Calculated properties

## Hf₂TiSi₆ [C222, no. 21]
AM05 results
density of states within about 0.2 eV of the Fermi level: 0.387 states/eV per atom

## Rh₂PdGa [I4/mmm, no. 139]
PBEsol results
density of states within about 0.2 eV of the Fermi level: 1.264 states/eV per atom
mean Fermi velocity: 2.309 10⁵ m/s
shear modulus (Hill average): 71.45 GPa
Young's modulus (Hill average): 193.9 GPa
elastic constant C11: 279.7 GPa
elastic constant C12: 193.7 GPa